Computed values

1. conversion of [Ni(H2O)6]²⁺ to [Ni(C6H15NO3)(H2O)2]²⁺ in water with uptake of one C6H15NO3 and loss of 4 H2O, ligand, in any protonation state: triethanolamine: ωB97M-V/SMD//B3LYP-D4 with 12 explicit outer waters (remark: this method missed its lab check; the method's mean absolute error on like measurements is 1.8 log units) log₁₀ K_bind (25 °C) 9.7, standard free energy of reaction (ΔG°_r, 25 °C) -55.1 kJ/mol
2. NH* → H* + N* on NH-precovered Ir(111) (5.8 NH/nm²), slab area 1.03 × 10⁻¹⁴ cm² per cell: rev-vdW-DF2 (remark: not checked against measurements) reaction energy with each species adsorbed separately 0.00 eV
3. ScRhGe in P-62m, r2SCAN structure: DFT (r2SCAN) G/A (ballistic) across (0001) 0.761 ×10¹⁵ S/m², G/A (ballistic) across (10-10) 0.153 ×10¹⁵ S/m², G/A (ballistic) across (11-20) 0.153 ×10¹⁵ S/m², G/A (ballistic) across (10-11) 0.642 ×10¹⁵ S/m²
4. Gd/Nb co-substituted Pca2₁ HfO2 (Gd on 3.12% of cation sites, Nb on 3.12% of cation sites), zero stress, single Hf30GdNbO64 SQS, single domain, axis 1 ∥ long axis, axis 3 ∥ P (fluorite reference): hybrid DFT (HSE06) (remark: not checked against measurements) elastic constant C44 97 GPa, elastic constant C55 88 GPa, elastic constant C66 132 GPa
5. gas-phase reaction Zn(OtBu)2 → Zn(OtBu) + OtBu: a collision-limit estimate on r2SCAN-D4//PBE0-D3(BJ) (remark: not checked against measurements) log10(k∞,max/s⁻¹) at 200 °C -17.9, log10(k∞,max/s⁻¹) at 300 °C -11.3, log10(k∞,max/s⁻¹) at 400 °C -6.6
6. an isolated pair of neutral Si and Tc atoms, lowest electronic state found, relative to the separate atoms: scalar-relativistic PBE0 (remark: not checked against measurements) energy relative to the separated atoms at R = 1.1 Å 62.39 eV, energy relative to the separated atoms at R = 1.2 Å 38.86 eV, energy relative to the separated atoms at R = 1.3 Å 23.52 eV, energy relative to the separated atoms at R = 1.4 Å 13.80 eV, energy relative to the separated atoms at R = 1.5 Å 7.122 eV, energy relative to the separated atoms at R = 1.6 Å 2.734 eV
7. clean (100) surface of TiN, etch step *NH2 + *NH → *N + NH3(g) (NH3 forming from NH2 and a neighbouring NH; once the site has reacted with 3 HCl), periodic surface cell, 1.16 nm² in area: r2SCAN+rVV10 (remark: its electronic state is in doubt; the initial surface may have a lower form; the saddle covers only a later part of the step) ΔE_ZPE for the forward barrier, taken from the beginning of the path -0.09 eV
8. monoclinic zirconia in P2_1/c, no. 14, V_O-Si_Zr associate, minimum-energy configuration at every charge state: hybrid DFT (HSE06) (remark: not checked against measurements) ΔEf (q = 0) at a hydrostatic volume change ΔV/V0 = -1.5% 46 meV, ΔEf (q = 0) at a hydrostatic volume change ΔV/V0 = +1.5% -49 meV, strain-induced shift in formation energy under -2% in-plane biaxial strain on (001), charge state q = 0 -185 meV, strain-induced shift in formation energy under +2% in-plane biaxial strain on (001), charge state q = 0 -56 meV, ΔE^f (q = 0, σ ∥ [100], ε = -1%) -12 meV, ΔE^f (q = 0, σ ∥ [100], ε = +1%) 10 meV
9. the reaction HCOOH* + Br* → HCOO* + HBr* on Mo(110): r2SCAN+rVV10//rev-vdW-DF2 (remark: not checked against measurements) reaction energy with each species adsorbed separately 1.54 eV
10. AlH3(NMe3) adsorbed on bare NiAl(110), molecularly adsorbed at 1.08 per nm²: r2SCAN+rVV10 d_min(Al_ads-Ni_surf) 2.41 Å, d_min(H_ads-Ni_surf) 1.53 Å, largest Al-H bond length change, adsorbed minus free molecule 0.247 Å, largest Al-N bond length change, adsorbed minus free molecule 0.028 Å
11. Zr(NMe2)4 adsorbed on amorphous SiO2 with 4.1 OH per nm², molecularly adsorbed at 0.69 per nm²: r2SCAN+rVV10 (remark: one small patch, and a learned potential made the glass; the surface is metastable, as it has a lower form; at best metastable, as a reacted form is lower in r2SCAN+rVV10) distortion energy of the surface on adsorption 1.92 eV, adsorbate preparation energy 0.96 eV, interaction energy of the deformed adsorbate and surface -3.99 eV, nonlocal vdW term of the adsorption energy -0.81 eV
12. gaseous HfCp2Cl2, 10 Pa in a N2 background of 100 Pa: unimolecular rate theory on ωB97M(2)//PBE0-D3(BJ) (remark: the same calculation in ωB97M-V missed its lab check on main-group rates) common logarithm of the upper bound to the total one-step unimolecular thermal decomposition rate in s⁻¹ at 100 °C -35.3, common logarithm of the upper bound to the total one-step unimolecular thermal decomposition rate in s⁻¹ at 200 °C -23.4, common logarithm of the upper bound to the total one-step unimolecular thermal decomposition rate in s⁻¹ at 300 °C -15.8, common logarithm of the upper bound to the total one-step unimolecular thermal decomposition rate in s⁻¹ at 400 °C -10.4, temperature where the upper bound to the summed rate of one-step unimolecular decomposition pathways equals 0.01 s⁻¹ 655 °C
13. a-InGaZnO (In:Ga:Zn = 3:1:1), Zn atom (with a share of the trapped electrons; neighbours O at 1.89, 1.98 and 2.27 Å; nearest metal Ga at 2.33 Å; 1.76 Å from the defect) at an O vacancy holding one H (charge -1; as H on metal; the missing O was bonded to 2 In and 1 Zn; nearest metals Ga at 1.1 Å, Zn at 1.8 Å, Zn at 2.0 Å, In at 3.3 Å and Zn at 3.4 Å): r2SCAN ΔSCF (remark: not checked against measurements; a learned potential made the glass; it may ionize in a larger cell; metals trap two of the electrons, and in HSE06 such forms are almost never as stable as charge +1; without the cell's charged background, about 0.2 eV higher per unit of positive charge) XPS chemical shift ΔEb of the Zn 2p level relative to its mean in the defect-free film -0.07 eV
14. Au2Be in I4/mmm, no. 139: r2SCAN + spin-orbit coupling (remark: not checked against measurements) G/A (ballistic) across (001) 0.792 ×10¹⁵ S/m², G/A (ballistic) across (100) 0.833 ×10¹⁵ S/m², G/A (ballistic) across (110) 0.807 ×10¹⁵ S/m², G/A (ballistic) across (101) 0.822 ×10¹⁵ S/m², G/A (ballistic) across (111) 0.823 ×10¹⁵ S/m², mean ballistic G/A, averaged over all planes 0.823 ×10¹⁵ S/m²
15. acid dissociation equilibrium C5H9NO4 ⇌ H⁺ + C5H8NO4⁻ in aqueous solution, ligand, in any protonation state: L-glutamate: ωB97M-V/SMD//B3LYP-D4 with 12 explicit outer waters plus a DLPNO-CCSD(T) correction found without them (remark: the method's mean absolute error on like measurements is 1.0 log units) pK_a at 25 °C 4.2
16. amorphous SiO2 with one OH group to six Si (modelled as Si36O75H6), reaction Si-O + HF → Si-F + H-O of one molecule with one Si-O bond, at one 1.62 Å bond picked for a low product, with the attacked Si bonded to 4 O, and the leaving O to 2 Si at an angle of 138° to the bond: transition-state theory on r2SCAN+rVV10 (remark: not checked against measurements; the glass is a bond-switching model; no tunnelling or back reaction) log₁₀ A (pre-exponential factor A in s⁻¹, with zero-point correction, 900 °C) 12.2
17. pristine Ru(0001) surface, reaction NH2* → NH* + H* (ligand's decomposition on a metal; following NH3 → NH2* + H), slab model with a 1.01 nm² lateral cell: r2SCAN+rVV10 energy barrier 0.68 eV, barrier for the reverse reaction 1.38 eV
18. gas-phase formation of SiHCl2OCHO and H2 from SiH2Cl2 and HCOOH by protonolysis: PBE0-D3(BJ)//ωB97X-D3(BJ) (remark: the same calculation in ωB97M-V missed its lab check on activation energies) ΔH‡(298 K) relative to separated reactants on the singlet surface 75.8 kJ/mol
19. As3≡Ga• dangling bond near the HfO2/GaAs(110) interface, 0.9 Å inside GaAs from interface 1, the top GaAs (110) surface capped by HfO2: hybrid DFT (HSE06) (remark: one site in one model; this method failed its lab check on Si and SiC) (0/-1) charge transition level above the VBM of amorphous HfO2 4.56 eV, E_CBM(a-HfO2) − ε(0/-1) 0.99 eV
20. free pair of neutral fluorine and cesium atoms, most stable electronic state found, E = 0 for the dissociated atoms: scalar-relativistic MP2 (remark: not checked against measurements) energy relative to the separated atoms at R = 1.8 Å -3.031 eV, energy relative to the separated atoms at R = 2 Å -4.739 eV
21. the reaction BN* → B* + N* on Co/Si-terminated CoSi(100): harmonic transition-state theory on r2SCAN+rVV10//rev-vdW-DF2 (remark: the same calculation in rev-vdW-DF2 missed its lab check on barriers; the energy of spin polarization is rev-vdW-DF2's; the saddle has no imaginary mode on a rigid slab; the slab's lower magnetic state isn't used) log10 kb (s⁻¹ per site, unit coverages) at 300 °C 8.7
22. MoP in P-6m2, free-standing 0.48 nm thick (0001) film, 3 atomic layers, both faces Mo-terminated: DFT (r2SCAN) (remark: this method missed its lab check on elements' work functions) Φ 4.40 eV
23. HfO2(-111) (monoclinic, hydroxylated, 2.3 terminal OH nm⁻² + 2.3 bridging OH nm⁻²), O atom (in C9H21HfO3; bonded to C and Hf) of the adsorbed product of the step O-H* + Hf(OiPr)4 → O-Hf(OiPr)3* + iPrOH, θ = 0.76 nm⁻²: HSE06 ΔSCF on r2SCAN+rVV10 geometries (remark: not checked against measurements; the product may have lower forms) core-level O 1s binding-energy shift (relative to O bonded to C and Hf in gaseous Hf(OiPr)4) -0.04 eV
24. diamond cubic Si in Fd-3m, C on Si's site next to interstitial O, in its lowest form at each charge: hybrid DFT (HSE06) ΔEf (q = 0) at a hydrostatic volume change ΔV/V0 = -1.5% -132 meV, ΔEf (q = 0) at a hydrostatic volume change ΔV/V0 = +1.5% 126 meV, ΔEf at -2% biaxial strain in the (001) plane, lowest-energy defect orientation, q = 0 -244 meV, ΔEf at +2% biaxial strain in the (001) plane, lowest-energy defect orientation, q = 0 182 meV, formation energy at -1% strain under [110] uniaxial stress relative to the unstrained crystal, charge state 0, energetically most favourable orientation -105 meV, formation energy at +1% strain under [110] uniaxial stress relative to the unstrained crystal, charge state 0, energetically most favourable orientation -4 meV